compound  space group  method  remark  top zone-centre optical mode [cm^-1]
Ni7 Pt5  C222, No. 21  MACE-MPA-0 (machine-learned potential)  without LO-TO splitting  237